{"compound": "lithium bromide", "system": "thin film exposing the (11-20) face, about 8 Å thick, with fluorine in place of the outermost bromine", "method": "DFT-HSE06", "computed lowest direct bandgap [eV]": 5.929}
{"compound": "AlGeP(11-20) surface", "space_group": "#156", "system": "t_film = 7.8 Å", "method": "DFT-r2SCAN", "computed lowest direct bandgap [eV]": 0.784}